Simulation summary

According to HSE06, Mo1 Te4 V1 (P-3m1) has a net spin moment of 0.2 Bohr magnetons per atom.
According to r2SCAN, Cu3 Fe1 Pd3 Pt1 (Pmm2) has a density ρ of 11.65 g/cm3, an average distance from each atom to its closest neighbor of 2.599 angstrom, a unit-cell parameter a of 3.808 angstrom, a lattice parameter b of 3.852 angstrom, a lattice parameter c of 7.390 angstrom and a mean Cu-site bond distance (CN = 12) of 2.673 angstrom.
At the PBEsol level, C1 P4 Si2 (Aea2) shows a ΔE<sub>f</sub> of 0.3 eV per atom.
According to HSE06, Hg1 Pb2 Se1 Te2 (Imm2) has a mean atomic volume of 31 A^3/atom.